crystal & case & method & remark & polarization switching barrier [meV per formula unit] \\
\hline
wurtzite AlN with Y on 16.7% of the cation sites & (0001) film at +3% biaxial strain, one quasi-random Al40Y8N48 cell, lowest unconstrained path found for polarization reversal in 48 formula units & PBEsol & not checked against measurements & 52.6 \\